Computed values

| Formula | Case | Method | Result |
|---|---|---|---|
| second transition state in the aqueous cleavage of the Hf-O bond of Hf(OH)3-OZr(OH)3 (a cluster model of doped or mixed HfO2) by HF2⁻ | 3 further explicit waters, etchant at 1 mol/L, a path on which the metal first binds the new group; at this point: Hf-F forms | ωB97M-V/SMD//B3LYP-D4 | WBI of the Hf–O bond to the leaving group 0.45; IAO net charge q(Hf) of the central atom 1.74 e; IAO charge on the leaving O -0.84 e; Wiberg bond index of the forming Hf–F bond 0.10 |
| TS2 of the H2O2-mediated Hf-O bond cleavage in water for the HfO2 model cluster Hf(OH)F2-OHf(OH)3, with no O-O cleavage in H2O2 | 3 further explicit waters, etchant at 1 mol/L, a path on which the metal first binds the new group; at this point: H transfer | ωB97M-V/SMD//B3LYP-D4 | WBI of the Hf–O bond to the leaving group 0.43; IAO net charge q(Hf) of the central atom 1.81 e; IAO charge on the leaving O -0.79 e |
| fourth transition state in the aqueous cleavage of the Hf-O bond of Hf(OH)3-OTi(OH)3 (a cluster model of doped or mixed HfO2) by H2O2 (keeping its O-O bond) | 3 further explicit waters, etchant at 1 mol/L, a path on which the metal first binds the new group; at this point: Hf-O breaks | ωB97M-V/SMD//B3LYP-D4 | WBI of the Hf–O bond to the leaving group 0.10; IAO net charge q(Hf) of the central atom 1.73 e; IAO charge on the leaving O -0.78 e |